DFT results

H/RuAl(100) (adatom, Al-terminated surface, preadsorbed CH3 at 6.5 nm⁻²), 1.07 nm² cell by rev-vdW-DF2 -> shortest H-Ru distance (adsorbate H, surface Ru) 1.65 angstrom
H* on Ru(10-15) with 3.0 pre-adsorbed O* per nm², 1.35 nm² cell by rev-vdW-DF2 -> shortest H-Ru distance (adsorbate H, surface Ru) 1.80 angstrom